An In atom (bonded to 5 O; 3.13 Å from the defect) at an O vacancy holding one H (charge -1; as H on metal; the missing O was bonded to 1 In and 3 Zn; nearest metals Zn at 1.9 Å, Zn at 2.0 Å, Zn at 2.1 Å, In at 2.2 Å and Zn at 3.1 Å) in amorphous In-Zn-O with In:Zn = 1:3 was studied in HSE06 on r²SCAN geometries (remark: such values missed their lab check, which had only other elements; a learned potential made the glass; it may ionize in a larger cell; metals trap two of the electrons, and in HSE06 such forms are almost never as stable as charge +1), where its ¹¹⁵In quadrupolar coupling constant C_Q equals 261 MHz. Within LAK on r²SCAN geometries, a Ga atom (bonded to 4 O; 2.43 Å from the defect) at interstitial H (charge +1; as a hydroxyl; nearest metals Ga at 2.4 Å, Ga at 2.5 Å, Ga at 2.9 Å, Ga at 3.0 Å and Ga at 3.0 Å) in amorphous Ga-Zn-O with Ga:Zn = 5:1 (remark: such values missed their lab check; a learned potential made the glass) is found to have a ⁷¹Ga quadrupole coupling C_Q (eQV_zz/h) of -13.0 MHz.